Computed values

formula, space group, method, highest zone-center phonon frequency of the computed cell [cm-1], ΔE_mix vs. Cm In2GaAs2Sb and Cm In2GaP2Sb [meV per atom]
Ga2In4AsP3Sb2, P1, r2SCAN, 344.7, -1.718